crystal; symmetry; case; theory; remark; result
low-temperature Ru2Ge3; -; germanium vacancy, site 8d at 0.17 0.07 0.59, in the growth that favours it most; r²SCAN with HSE06 band edges; further charges may be stable; formation energy with the Fermi level at midgap 0.97 eV
MgTiN2; R-3m, #166; -; r2SCAN meta-GGA; -; average volume per atom 9.8 Å^3/atom
Ni5Al3; Cmmm; neutral Al vacancy, site 2b at 0.5 0 0, Al-rich; r2SCAN meta-GGA; -; "unrelaxed formation energy E_f 2.72 eV; change in total magnetic moment 0.0 μ_B"
monoclinic Ba2BiTaO6; -; hydrogen interstitial; HSE06 hybrid DFT; The perfect crystal gains by a distortion that a defect or a carrier set off in another calculation, so it is probably unstable at 0 K, and these numbers are for the undistorted form; "transition level (+/−) above Ev 2.33 eV; transition level (+/−) below Ec 1.20 eV"
Be2Ge2AsP3; C2, #5; beryllium vacancy; DD-RSH-CAM; -; "double donor level (2+/+) above Ev 0.34 eV; double donor level (2+/+) below Ec 1.19 eV"
(0001) TiNbGaC surface; P-6m2, #187; Ti termination above C; r2SCAN meta-GGA; -; work function Φ 4.53 eV
hexagonal silver nickelate; P63/mmc, #194; -; r2SCAN meta-GGA; -; formation energy -0.81 eV/atom
ZnO; P63mc; S migration by the interstitial mechanism, wurtzite, charge 0; r2SCAN meta-GGA; -; migration barrier for 3D percolation 0.77 eV
LaNiSb2; P4/nmm; (100) surface, ending in LaNiSb2 over LaNiSb2; r2SCAN meta-GGA; -; direction-averaged surface stress (tensile positive) 1.0 N/m
(001) Sr2P6O17 surface; P21, #4; O termination above PO3 (out of PO4), half a layer of P, O (out of PO4) and Sr, from the bulk band edges; HSE06 hybrid DFT; -; EA 1.34 eV
TaRu3; P-6m2, #187; Mn as a dilute alloying solute; r2SCAN meta-GGA; "it replaces Ta; with a chemical potential of -1.07 eV for the replaced atom"; solution enthalpy referenced to the pure solute element -1.37 eV
PtS2; P-3m1; -; r²SCAN+rVV10; -; "exfoliation energy per unit area 21.8 meV Å⁻²; E_exf 80 meV per atom; ionization potential of the 2D sheet 6.68 eV"
monoclinic LaTaO4; P21/c; La on Ta's site; r²SCAN with HSE06 band edges; further charges may be stable; "zero-phonon line (ZPL) for electron capture at q = -1 3.64 eV; relaxation energy E_rel (electron capture, initial charge -1) 1.57 eV; ⟨ħω⟩ (e⁻ capture, initial q = -1) 65 meV; lower limit of the Huang-Rhys parameter for electron capture at q = -1 24.2; classical barrier for electron capture by multiphonon emission at a center of charge -1 0.68 eV; peak emission energy Eem for electron capture at charge -1 (if radiative) 2.07 eV"
ZnAl10O16; R3m, #160; chlorine dopant on an oxygen site, site 9b at 0.17 0.83 0.76, in the growth that favours it most; r²SCAN with HSE06 band edges; further charges may be stable; formation energy (charge +1, Fermi level at VBM) -0.91 eV
Sc(TeO3)F; Pnna, #52; vanadium dopant on a scandium site, site 4d at 0.07 0.25 0.25; r²SCAN with HSE06 band edges; -; FWHM at 300 K of the luminescence from electron capture by a centre of charge +1 0.75 eV
(10-1) Li3Ba2TaN4 surface; C2/c, #15; Ba termination above N, from the bulk band edges; HSE06 hybrid DFT; -; EA -1.15 eV